Computed values

| crystal | space group | method | calculated excess of the least direct gap over the band gap by G0W0, before the exciton [eV] |
|---|---|---|---|
| GaOF | Pnma | G0W0@r2SCAN | 0.00 |